scalar-relativistic Hartree-Fock predicts that a single gas-phase pair of neutral Be and Cr atoms (lowest electronic state found, relative to the separate atoms) (remark: not checked against measurements) has an interatomic potential at 0.3 Å of 900.6 eV, an interatomic potential at 0.35 Å of 616.9 eV, an interatomic potential at 0.4 Å of 439.9 eV, an interatomic potential at 0.45 Å of 325.1 eV, an interatomic potential at 0.5 Å of 246.9 eV and an interatomic potential at 0.6 Å of 147.9 eV.
r2SCAN with spin–orbit coupling + Boltzmann transport gives Rh2P (Fm-3m) (remark: the same calculation in r2SCAN missed its lab check) an electron mean free path λ at 295 K, from the ρλ product and the phonon-limited resistivity of 24.3 nm and a current-weighted mean electron scattering length λ_mfp at 295 K of 24.8 nm.
vdW-DF2 predicts that Ru(EtCp)2 adsorbed on bare θ-TaN(0001), ending in Ta (coverage 1.12 per nm², intact) (remark: partly dissociated, with a bond stretched by over 18%; the surface is metastable, as it has a lower form; at best metastable, as a reacted form is lower in r2SCAN+rVV10) has a length of the shortest adsorbate-to-surface Ru-Ta bond of 2.59 angstrom.
HSE gives Nb_{Ti} in anatase titanium dioxide a nearest-neighbor Nb-O distance (charge state +1) of 1.94 angstrom and a magnitude of the Nb displacement from its lattice site for defect charge +1 of 0.00 angstrom.
ωB97M-V//r2SCAN+rVV10 gives iPrOH adsorbed on bare Ge(100), with buckled dimers (p(2×2)) (coverage 0.78 per nm², intact) (remark: the same calculation in r2SCAN+rVV10 missed its lab check) an adsorption energy, negative when adsorption is favourable of -1.16 eV.
r2SCAN on r2SCAN+rVV10 geometries predicts that a surface Cu atom (bonded to 9 Cu, and to Al of the adsorbate; 0.1 Å below the adsorbate-free surface's top heavy atom) beside intact adsorbed AlCl3 on bare Cu(111) (coverage 1.14 per nm²) has a ground-state Bader charge of Cu of -0.40 e and a q_Bader(Cu) with the core hole (hole charge included) of 0.09 e.
rev-vdW-DF2 predicts that the CNH adsorbate on the Ni/Si-terminated NiSi(111) facet has a net Bader charge of the adsorbate of -2.14 e, an adsorbate-induced work function change, one adsorbate per 1.16 nm² of -0.28 eV and a harmonic ν_max of the adsorbate of 3445 cm^-1.
PBE0-D3(BJ) on r2SCAN+rVV10 geometries gives one H2O molecule in a-SiO2 after densification (remark: not checked against measurements; the glass is a bond-switching model; in some cells a lower path may be missing) an activation energy for permeation, from the gas phase to the top of the easiest path through the glass (median of 5 cells) of 0.81 eV and a median diffusion barrier over 5 cells (highest point on the lowest-barrier path through the glass, relative to the lowest-energy site) of 1.16 eV.
PBEsol on r2SCAN geometries predicts that Al interstitial in amorphous SiBCN with an H content of 8% (Fermi level at mid-gap) (remark: not checked against measurements; the glass is a bond-switching model; the guest binds to a flaw of the glass in some cells; this method may prefer other sites) has a preferred charge state of 1 e.
optB88-vdW//rev-vdW-DF2 predicts that the reaction Pt(MeCp)(CH3)2* → Pt(CH3)2* + (MeCp)* on Si-terminated PtSi(011) (axes b < a < c) (remark: the same calculation in rev-vdW-DF2 missed its lab check; the barrier may be far too high, as the path may not begin at the reactant's lowest pose) has a transition-state energy relative to the adsorbed reactant of 0.64 eV.
HSE06 on r2SCAN geometries predicts that an O atom (bonded to 2 In and 1 Ga; 2.98 Å from the defect) at an O vacancy holding one H (charge +1; as H on metal; the missing O was bonded to 2 In and 1 Ga; nearest metals In at 1.9 Å, In at 2.1 Å, Ga at 2.6 Å, Ga at 3.1 Å and Ga at 3.3 Å) in amorphous In-Ga mixed oxide with a molar In-to-Ga ratio of 2:1 (remark: such values missed their lab check; a learned potential made the glass) has a C_Q(¹⁷O) of 5.13 MHz.
r²SCAN gives an O atom (bonded to 1 In, 2 Ga and 1 Zn; 3.37 Å from the defect) at an O vacancy holding one H (charge -1; as H on metal; the missing O was bonded to 2 In and 1 Zn; nearest metals Zn at 1.4 Å, Ga at 1.5 Å, In at 2.4 Å, Zn at 2.9 Å and Zn at 3.5 Å) in a-InGaZnO4 model prepared by cooling at 3 K/ps (remark: such values missed their lab check; a learned potential made the glass; metals trap two of the electrons, and in HSE06 such forms are almost never as stable as charge +1) a C_Q(¹⁷O) of -2.14 MHz and an EFG tensor asymmetry of 0.27.